| Formula | Symmetry | Theory | net spin moment [μ_B/atom] |
|---|---|---|---|
| MoNiO4 | P2_1/c | r2SCAN+U | 0.00 |
| Mn2BaN3 | Cmcm | r²SCAN | 0.07 |